Simulation summary

[r²SCAN+rVV10] calcium telluride (100) [Fm-3m]/sodium bromide (100) [Fm-3m]: work of separation = 0.24 J/m^2, shortest nearest-neighbour distance across the interface = 3.14 Å, interfacial dipole shift = 0.69 eV
[r²SCAN+rVV10 with HSE06 band edges] tantalum nitride (11-20) [P-6m2]/silica(101) [I-42d] Schottky contact (remark: this method failed a lab check: a barrier's change between two metals on one substrate): E_c − E_F at the interface = 3.17 eV, E_F − E_v at the interface = 4.66 eV
[HSE06 + SOC] InAlP (In content 50%)/aluminum arsenide heterojunction on GaAs(001): conduction band offset (AlAs relative to In0.5Al0.5P) = -0.011 eV, valence band offset (In0.5Al0.5P relative to AlAs) = -0.217 eV, calculated band gap E_g of In0.5Al0.5P = 2.199 eV, calculated band gap E_g of AlAs = 1.971 eV
[r²SCAN+rVV10] film of niobium(110) on orthorhombic perovskite-type yttrium orthoaluminate (100) (remark: this method failed a lab check: a work of adhesion's change between two substrates): work of separation = 1.85 J/m^2, effective work of adhesion min(W_sep, 2γ_metal) = 1.85 J/m^2, contact angle θ = 105 °
[a dielectric-dependent hybrid + SOC] SrZr0.75Ti0.25O3/potassium tantalate heterojunction on BaTiO3(001): valence band offset (SrZr0.75Ti0.25O3 relative to KTaO3) = -0.045 eV, calculated band gap E_g of SrZr0.75Ti0.25O3 = 4.860 eV, calculated band gap E_g of KTaO3 = 3.768 eV
[r²SCAN+rVV10] MgB9N(0001) [R-3m]/titanium dioxide (101) [P42/mnm]: work of separation = 2.08 J/m^2, shortest nearest-neighbour distance across the interface = 1.41 Å, interfacial dipole shift = -0.27 eV
[r²SCAN+rVV10] Pd7Se2(001) [P21/c]/tungsten diselenide (0001) [P63/mmc] (remark: this method failed a lab check: work of separation): work of separation = 0.82 J/m^2
[r²SCAN+rVV10] Fd-3m ZrW2(100) on Cmcm La3TaO7(100): shortest nearest-neighbour distance across the interface = 2.03 Å